DFT results

gas-phase dissociative electron attachment e⁻ + TaCl4(OMe) → TaCl4⁻ + OCH3 by B2GP-PLYP-D3(BJ)//ωB97X-D3(BJ) (remark: not checked against measurements; a ground state's spin is unsure) → thermodynamic threshold energy at 0 K 2.51 eV
SnCl(g) + e⁻ → Sn⁻(g) + Cl(g) by PBE0-D3(BJ)//ωB97X-D3(BJ) (remark: not checked against measurements) → thermodynamic threshold energy at 0 K 2.64 eV
gas-phase dissociative electron attachment e⁻ + ZnMe(Me-amd) → ZnMe⁻ + Me-amd, Me-amd: N,N'-dimethylacetamidinato by B2GP-PLYP-D3(BJ)//ωB97X-D3(BJ) (remark: not checked against measurements) → thermodynamic threshold energy at 0 K 3.01 eV
the gas-phase dissociative ionization e⁻ + CHFCl2 → CFCl2 + H⁺ + 2 e⁻ by r2SCAN-D4//ωB97X-D3(BJ) → thermodynamic threshold energy at 0 K 17.47 eV